{"formula": "BaSi6", "sg": "Cmcm", "case": "In substituting for Si (site 2 of 3), 1 in 36", "xc": "DFT (LDA)", "remark": "doubtful: it includes the strain energy of another functional's geometry", "ΔE_sub [eV]": 0.36}
{"formula": "KHO", "sg": "P2₁/c", "case": "Na substituting for K, site fraction 1/24", "xc": "PET-OMat-S (machine-learned potential)", "ΔE_sub [eV]": 0.18}
{"formula": "CdIn2O4", "sg": "I41/amd", "case": "Sn substituting for Cd, 1 in 4", "xc": "DFT-PBEsol", "ΔE_sub [eV]": 0.16}
{"formula": "Ti₃AgS₆", "sg": "P3̄1c", "case": "Br substituting for S, site fraction 1/24", "xc": "DFT-PBEsol", "ΔE_sub [eV]": 0.01}
{"formula": "Sc₅Si₃", "sg": "P6₃/mcm", "case": "Bi substituting for Sc (15-fold site), site fraction 1/20", "xc": "DFT-r2SCAN", "ΔE_sub [eV]": 2.01}
{"formula": "Lu₂ScAlO₆", "sg": "C2/m", "case": "Y substituting for Sc, site fraction 1/4", "xc": "SevenNet-l3i5 (machine-learned potential)", "ΔE_sub [eV]": 0.95}
{"formula": "La₆Ru₂Zn", "sg": "C2/m", "case": "Ga substituting for Zn, site fraction 1/4", "xc": "DFT-HSE06", "remark": "doubtful: it includes the strain energy of another functional's geometry", "ΔE_sub [eV]": -0.57}
{"formula": "monoclinic Pt₃Si", "case": "Sn substituting for Si, site fraction 1/8", "xc": "DFT-PBEsol", "ΔE_sub [eV]": 1.27}